Calculated properties

formula, system, method, remark, initial-state contribution to the Ga 1s binding energy shift from the average over Ga atoms in the defect-free film [eV], initial-state Ga 1s core-level shift (CLS) from the same atom's binding energy in the pristine structure [eV]
InGaZnO₄ in the amorphous phase, "Ga atom (bonded to 4 O; 3.85 Å from the defect) at an O vacancy (charge 0; the missing O was bonded to 1 In, 2 Ga and 1 Zn; nearest metals Ga at 1.5 Å, Ga at 1.7 Å, Zn at 2.2 Å, In at 2.4 Å and Ga at 3.5 Å)", r²SCAN, not checked against measurements; a learned potential made the glass; with the core hole its sign may differ, 0.16, 0.14
"In-Ga-Zn oxide (amorphous, 3:1:2 metal atomic ratio)", "Ga atom (bonded to 4 O; 2.62 Å from the defect) at an O vacancy (charge +2; the missing O was bonded to 1 In, 1 Ga and 2 Zn; nearest metals Zn at 2.0 Å, Zn at 2.3 Å, In at 2.6 Å, Ga at 2.6 Å and In at 3.3 Å)", r²SCAN, "not checked against measurements; a learned potential made the glass; without the cell's charged background, about 0.2 eV higher per unit of positive charge; with the core hole its sign may differ", 0.18, -0.08
non-crystalline Ga-Zn oxide of metal composition Ga:Zn = 1:2, "Ga atom (bonded to 5 O; 3.73 Å from the defect) at an O vacancy (charge 0; the missing O was bonded to 2 Ga and 1 Zn; nearest metals Ga at 1.5 Å, Ga at 1.6 Å, Zn at 2.0 Å, Zn at 2.7 Å and Zn at 3.6 Å)", r²SCAN, not checked against measurements; a learned potential made the glass; with the core hole its sign may differ, 0.07, -0.07
non-crystalline Ga-Zn oxide of metal composition Ga:Zn = 2:1, "Ga atom (bonded to 4 O; 3.78 Å from the defect) at an O vacancy (charge +2; the missing O was bonded to 3 Ga; nearest metals Ga at 2.0 Å, Ga at 2.2 Å, Ga at 2.4 Å, Zn at 3.1 Å and Ga at 3.1 Å)", r²SCAN, "not checked against measurements; a learned potential made the glass; without the cell's charged background, about 0.2 eV higher per unit of positive charge; with the core hole its sign may differ", 0.09, 0.01
non-crystalline In-Ga oxide of metal composition In:Ga = 1:2, "Ga atom (bonded to 5 O; 3.66 Å from the defect) at an O vacancy (charge +2; the missing O was bonded to 2 In and 2 Ga; nearest metals In at 2.1 Å, Ga at 2.4 Å, Ga at 2.5 Å, In at 2.5 Å and Ga at 3.6 Å)", r²SCAN, "not checked against measurements; a learned potential made the glass; without the cell's charged background, about 0.2 eV higher per unit of positive charge; with the core hole its sign may differ", -0.22, 0.17
amorphous In-Ga-Zn oxide (In:Ga:Zn = 1:1:2), "Ga atom (neighbours O at 1.83, 1.84 and 1.92 Å; H at 1.60 Å; nearest metal Ga at 2.97 Å; 1.6 Å from the defect) at an O vacancy holding one H (charge +1; as H on metal; the missing O was bonded to 1 In, 1 Ga and 1 Zn; nearest metals Ga at 1.6 Å, In at 2.1 Å, Zn at 2.4 Å, Zn at 3.2 Å and Zn at 3.3 Å)", r²SCAN, "not checked against measurements; a learned potential made the glass; without the cell's charged background, about 0.2 eV higher per unit of positive charge; with the core hole its sign may differ", 0.47, 0.66
amorphous In-Ga-Zn oxide (In:Ga:Zn = 1:3:6), "Ga atom (with a share of the trapped electrons; neighbours O at 1.83, 1.86 and 2.04 Å; nearest metal Ga at 2.41 Å; 1.7 Å from the defect) at an O vacancy holding one H (charge -1; as H on metal; the missing O was bonded to 1 In, 2 Ga and 1 Zn; nearest metals Ga at 1.7 Å, Ga at 1.7 Å, Zn at 1.9 Å, In at 2.6 Å and Ga at 3.2 Å)", r²SCAN, "not checked against measurements; a learned potential made the glass; metals trap two of the electrons, and in HSE06 such forms are almost never as stable as charge +1; without the cell's charged background, about 0.2 eV higher per unit of positive charge; with the core hole its sign may differ", -0.15, -0.27
amorphous Ga-Zn oxide (Ga:Zn = 1:1), "Ga atom (bonded to 4 O; 2.76 Å from the defect) at interstitial H (charge -1; as a hydroxyl; nearest metals Ga at 2.4 Å, Zn at 2.4 Å, Ga at 2.7 Å, Ga at 2.8 Å and Ga at 2.8 Å)", r²SCAN, "not checked against measurements; a learned potential made the glass; metals trap two of the electrons, and in HSE06 such forms are almost never as stable as charge +1; includes a lasting rearrangement of the glass; without the cell's charged background, about 0.2 eV higher per unit of positive charge; with the core hole its sign may differ", -0.10, 0.21
amorphous In-Ga-Zn oxide (In:Ga:Zn = 4:1:1), "Ga atom (bonded to 4 O; 2.45 Å from the defect) at interstitial H (charge -1; as a hydroxyl; nearest metals Zn at 2.3 Å, Ga at 2.5 Å, In at 2.5 Å, Zn at 2.7 Å and Ga at 2.8 Å)", r²SCAN, "not checked against measurements; a learned potential made the glass; it may ionize in a larger cell; metals trap two of the electrons, and in HSE06 such forms are almost never as stable as charge +1; without the cell's charged background, about 0.2 eV higher per unit of positive charge; with the core hole its sign may differ", 0.06, 0.11
non-crystalline Ga-Zn oxide of metal composition Ga:Zn = 5:1, "Ga atom (bonded to 4 O; 3.23 Å from the defect) at an O vacancy holding one H (charge -1; as H on metal; the missing O was bonded to 2 Ga and 1 Zn; nearest metals Ga at 1.2 Å, Ga at 1.8 Å, Zn at 2.5 Å, Ga at 3.3 Å and Ga at 3.3 Å)", r²SCAN, "not checked against measurements; a learned potential made the glass; metals trap two of the electrons, and in HSE06 such forms are almost never as stable as charge +1; without the cell's charged background, about 0.2 eV higher per unit of positive charge; with the core hole its sign may differ", 0.06, 0.04
"In-Ga-Zn oxide (amorphous, 1:3:2 metal atomic ratio)", "Ga atom (neighbours O at 1.87, 1.88 and 1.89 Å; H at 1.56 Å; nearest metal Ga at 2.97 Å; 1.56 Å from the defect) at an O vacancy holding one H (charge +1; as H on metal; the missing O was bonded to 1 In, 1 Ga and 2 Zn; nearest metals Ga at 1.7 Å, Zn at 2.1 Å, Zn at 2.3 Å, In at 2.8 Å and Ga at 3.5 Å)", r²SCAN, "not checked against measurements; a learned potential made the glass; without the cell's charged background, about 0.2 eV higher per unit of positive charge; with the core hole its sign may differ", 0.91, 0.32
amorphous In-Ga-Zn oxide (In:Ga:Zn = 1:4:1), "Ga atom (bonded to 5 O; to 6 O without the defect; 2.17 Å from the defect) at an O vacancy holding one H (charge +1; as H on metal; the missing O was bonded to 3 Ga; nearest metals Ga at 1.8 Å, Ga at 2.0 Å, Ga at 2.2 Å, Ga at 3.1 Å and Zn at 3.1 Å)", r²SCAN, "not checked against measurements; a learned potential made the glass; without the cell's charged background, about 0.2 eV higher per unit of positive charge; with the core hole its sign may differ", 0.55, 0.51